First-principles data

Calculations on a surface Ti atom (bonded to 3 N; level with the surface's top heavy atom; one of 12 alike) of bare TiN(111), ending in Ti with r²SCAN on r²SCAN+rVV10 geometries yield a ground-state Bader charge of Ti of 1.00 e and a Bader charge on Ti in the core-hole state, including the charge of the hole of 0.59 e.